Simulation summary

monoclinic hafnium oxide (P21/c), complex formed by a vacancy on the O sublattice and Mg on the Hf site (VO–MgHf), charge -1, spin 1/2, on the O site with 3 Hf at a mean 2.08 Å, about C1 symmetry, nucleus: Hf with 6 O at 2.04 to 2.23 Å, 3.39 Å from the atom with the most spin
functional: HSE06
remark: hardly checked against measurements for such a metal; the orbital term is left out, and may be large; the isotropic part lacks core polarization
A_iso(¹⁷⁷Hf): 123 MHz
¹⁷⁷Hf dipolar HFC A_dip (A∥ = A_iso + 2A_dip): 10.7 MHz